## InGaZnO4 (amorphous, quench rate = 270 K/ps), O atom (neighbours Ga at 1.86 Å (which has 4 O), In at 2.10 Å (5 O), In at 2.15 Å (5 O)), pristine, quenched model 1, 1 eV broadening, energies calibrated against the measured ZnO peak
r2SCAN with a full core hole results
remark: not checked against measurements; a learned potential made the glass
O K-edge σ_abs at peak 1 of 4: 0.83 Mb
X-ray absorption cross-section σ at the 2nd of 4 O K-edge peaks: 1.04 Mb
oxygen K-edge X-ray absorption cross section at peak 3 of 4: 0.51 Mb
O K-edge absorption cross section at the 4th of 4 peaks: 0.30 Mb